Computed values

With LAK, we obtain for In4Se3S2 (space group C2/m) (remark: doubtful: it includes the strain energy of another functional's geometry) a formation energy from the elements of -0.6 eV per atom.
Calculations on TaCr2C2 (space group R-3m) with optPBE-vdW yield a formation energy from the elements of -0.2 eV per atom.
With r²SCAN+rVV10, we obtain for Mg3Pt2In2 (space group R-3m) a formation energy from the elements of -0.6 eV per atom.
With DFT (LDA), we obtain for HfSi3S8 (space group C2/m) (remark: doubtful: it includes the strain energy of another functional's geometry) a formation energy from the elements of -0.7 eV per atom.
With r²SCAN+rVV10, we obtain for WAg3 (space group Pm-3m) (remark: doubtful: it includes the strain energy of another functional's geometry) a formation energy from the elements of 1.1 eV per atom.
Calculations on ThCuNO (space group P4/nmm) with BEEF-vdW (remark: doubtful: it includes the strain energy of another functional's geometry) yield a formation energy from the elements of -1.6 eV per atom.
With r²SCAN+rVV10, we obtain for Hf3Pd4Si4 (space group Immm) a formation energy from the elements of -0.9 eV per atom.
With r²SCAN+rVV10, we obtain for NiTlSe (space group C2/m) a formation energy from the elements of -0.2 eV per atom.
With vdW-DF, we obtain for Cs2PtTe2 (space group Immm) (remark: doubtful: it includes the strain energy of another functional's geometry) a formation energy from the elements of -0.9 eV per atom.
With DFT-r2SCAN, we obtain for MgPd6In (space group P4/mmm) a formation energy from the elements of -0.5 eV per atom.
With DFT-PBEsol, we obtain for PbAg2GeO4 (space group I222) a formation energy from the elements of -0.9 eV per atom.
Calculations on CoNi2Rh3Al6 (space group Pm) with DFT-PBEsol yield a formation energy from the elements of -0.8 eV per atom.
With PET-OMat-S (machine-learned potential), we obtain for Y4BiS3 (space group I4/mmm) a formation energy from the elements of -1.6 eV per atom.
With r²SCAN+rVV10, we obtain for Pt5SSe4Te5 (space group P3m1) a formation energy from the elements of -0.4 eV per atom.
Calculations on Pd7Sn (space group Fm-3m) with MACE-MPA-0 (machine-learned potential) yield a formation energy from the elements of -0.3 eV per atom.
Calculations on Ba2TaPt4Si3 (space group P-4m2) with DFT-r2SCAN yield a formation energy from the elements of -0.8 eV per atom.
With DFT-r2SCAN, we obtain for Ag2ZnAsSeS3 (space group Cc) a formation energy from the elements of -0.3 eV per atom.
Calculations on AgInSn (space group F-43m) with vdW-DF3-opt1 yield a formation energy from the elements of 0.1 eV per atom.
Calculations on MnFe2PtPd2 (space group P4mm) with MACE-MPA-0 (machine-learned potential) yield a formation energy from the elements of -0.1 eV per atom.
Calculations on RbKNaAuF6 (space group F-43m) with LAK yield a formation energy from the elements of -2.3 eV per atom.
With DFT-HSE06, we obtain for NaSrPbNbO6 (space group F-43m) a formation energy from the elements of -2.1 eV per atom.
With RPA@r²SCAN, we obtain for AgInSb (space group R3m) a formation energy from the elements of 0.1 eV per atom.
Calculations on Pb3Cd2Te5 (space group R-3m) with LAK (remark: doubtful: it includes the strain energy of another functional's geometry) yield a formation energy from the elements of -0.4 eV per atom.
With rev-vdW-DF2, we obtain for HfW2S8 (space group P-3m1) a formation energy from the elements of -0.6 eV per atom.
Calculations on Ag2F3 (space group R-3c) (started as R-3c) with PET-MAD-S 1.6 (machine-learned potential) yield a formation energy from the elements of -1.2 eV per atom.
Calculations on SnTiSSe3 (space group Pm) with TM (remark: doubtful: it includes the strain energy of another functional's geometry) yield a formation energy from the elements of -0.8 eV per atom.
With r²SCAN+D3(BJ), we obtain for Cu2MoCl6 (space group R-3) a formation energy from the elements of -0.9 eV per atom.
Calculations on NaLuTe2 (space group R-3m) with DFT-PBEsol yield a formation energy from the elements of -1.2 eV per atom.
Calculations on Rh5Fe (space group P4/mmm) with rMS-RPBEl (remark: doubtful: it includes the strain energy of another functional's geometry) yield a formation energy from the elements of 0.0 eV per atom.
Calculations on cubic PbMoO3 with DFT-HSE06 (remark: doubtful: it includes the strain energy of another functional's geometry) yield a formation energy from the elements of -1.5 eV per atom.
Calculations on Ge2Ga2Te5 (space group P-3m1) with rev-vdW-DF2 yield a formation energy from the elements of -0.1 eV per atom.
Calculations on Na5CoSeO2 (space group P4/mmm) with MS-PBEl yield a formation energy from the elements of -1.1 eV per atom.